Computed values

[vdW-DF3-opt2] In2AlSb3(010) surface (Imm2, orthorhombic), thickness t = 6.8 Å: ionization potential (IP) = 4.86 eV
[HSE06+D3(BJ)] HfZrTi2Se8 (C2/m), sheet, 1 layer (remark: doubtful: this k-mesh is coarse for a metal): ionization potential (IP) = 5.76 eV
[HISS] Ca3VN3 (Cmcm), (001) surface, 12.5 Å film: ionization potential (IP) = 3.52 eV
[WC] Y2SSeH2 (P-3m1), (11-20) surface, 3.8 Å film: ionization potential (IP) = 5.68 eV
[r²SCAN+D3(BJ)-ATM] Cd2SnGeAs4(100) surface (I-42m, tetragonal), thickness t = 8.8 Å: ionization potential (IP) = 4.98 eV
[r2SCAN meta-GGA] RbNaTlBi, (11-20)-cut slab, thickness: approx. 11 Å, indexing: ordered cell: ionization potential (IP) = 3.00 eV
[r2SCAN meta-GGA] MgHg2Te3(010) surface (Cc, monoclinic), thickness t = 20.6 Å: ionization potential (IP) = 5.31 eV
[r²SCAN+rVV10] Pb5Se2Te3(11-20) surface (R-3m, rhombohedral), thickness t = 8.9 Å: ionization potential (IP) = 4.90 eV
[r²SCAN-L] Ag2PdF4, (010)-cut slab, approximately 9 Å thick, indexed in the ordered unit cell, with H on the outermost F sites: ionization potential (IP) = 5.66 eV
[rMGGAC] SnSeTe(100) surface (C2/m, monoclinic), thickness t = 5.8 Å: ionization potential (IP) = 5.72 eV
[HSE06 hybrid DFT] Pb3Sn2S2Se3(11-20) surface (R3m, rhombohedral), thickness t = 4.2 Å: ionization potential (IP) = 5.02 eV
[mTASK] CdSn4Te5(110) surface (I4, tetragonal), thickness t = 13.9 Å: ionization potential (IP) = 4.00 eV
[r²SCAN+SOC] Sr2CaBN3(110) surface (P4/mmm, tetragonal), thickness t = 13.0 Å: ionization potential (IP) = 2.61 eV
[HISS+SOC] Pb2HgS3 (C2/m), (010) surface, 14.8 Å film: ionization potential (IP) = 5.65 eV
[HISS] Fr2MgF4(100) surface (I4/mmm, tetragonal), thickness t = 10.5 Å: ionization potential (IP) = 7.84 eV
[DFT (PBEsol)] SrAu2SnSe4(010) surface (I222, orthorhombic), thickness t = 19.7 Å: ionization potential (IP) = 4.96 eV
[r2SCAN meta-GGA] AcGaF6(11-20) surface (R-3m, rhombohedral), thickness t = 10.7 Å: ionization potential (IP) = 9.42 eV
[HSE06 hybrid DFT] Ra2ZrO4(100) surface (I4/mmm, tetragonal), thickness t = 10.5 Å: ionization potential (IP) = 4.25 eV
[PBEsol+D4+SOC] cesium strontium chloride(100) surface (P4/mbm, tetragonal), thickness t = 3.9 Å: ionization potential (IP) = 6.35 eV
[r²SCAN+rVV10] lutetium scandate(100) surface (Pnma, orthorhombic), thickness t = 11.3 Å: ionization potential (IP) = 6.15 eV
[DFT (PBEsol)] MgCdS2 (P-4m2), (100) surface, 6.1 Å film: ionization potential (IP) = 5.94 eV
[r²SCAN+D3(BJ)-ATM] Na2TiTeO6 (R-3), (11-20) surface, 5.4 Å film: ionization potential (IP) = 6.32 eV
[SG4] AlB3As4 (R3m), (11-20) surface, 8.7 Å film: ionization potential (IP) = 4.84 eV
[N12] LaRuSbO6(11-20) surface (P312, trigonal), thickness t = 7.9 Å: ionization potential (IP) = 5.11 eV
[BEEF-vdW] MgCd4Se5(100) surface (I-4, tetragonal), thickness t = 14.4 Å: ionization potential (IP) = 5.78 eV
[HSE06 hybrid DFT] CuCdAlS3(010) surface (Cm, monoclinic), thickness t = 7.6 Å: ionization potential (IP) = 6.21 eV
[r²SCAN+D3(BJ)] CaTiF6 (Fm-3m), (001) surface, 8.2 Å film: ionization potential (IP) = 10.03 eV
[vdW-DF3-opt1] SrTcO3(110) surface (C2/m, monoclinic), thickness t = 10.4 Å: ionization potential (IP) = 3.83 eV
[HISS+SOC] MgBeZnTe3(11-20) surface (P3m1, trigonal), thickness t = 4.2 Å: ionization potential (IP) = 6.39 eV
[r²SCAN+D3(BJ)-ATM] potassium peroxide(110) surface (Cmce, orthorhombic), thickness t = 7.2 Å: ionization potential (IP) = 2.52 eV
[r2SCAN meta-GGA] Ba2SeTe(010) surface (Pmmn, orthorhombic), thickness t = 10.2 Å: ionization potential (IP) = 4.33 eV
[DFT (PBEsol)] Hf3PtS8, neutral Hf vacancy defect (VHf) (site 1 of 2) in a sheet, supercell size: 36 atoms: ionization potential (IP) = 5.75 eV